First-principles data

crystal  space group  case  theory  remark  result
vacant N site near the boundary between non-crystalline Al₂O₃ and non-crystalline Si₃N₄  -  1.2 Å deep in the a-Si₃N₄ layer measured from interface 2, bonded to 3 Si  DFT-HSE06  one site in one model; the defect moves or rebonds away from this site; this method missed its lab check; includes rebonding  mass-weighted displacement ΔQ between the charge states (+1/-1) 12.3 amu^½ Å
wurtzite gallium mononitride  P6₃mc, hexagonal  Ca_{Ga}-Cd_{Ga} associate, spin-polarized, total moment 1 μB at charge state +1 and 0 μB at charge state 0  DFT-r2SCAN  the spin is unsure; may be a broken-symmetry spin state; one charge would lose its carrier to a band; depends on the cell's size  mass-weighted displacement ΔQ between the charge states (+1/0) 0.49 amu^½ Å; largest displacement of an atom between the charge states (+1/0) 0.04 Å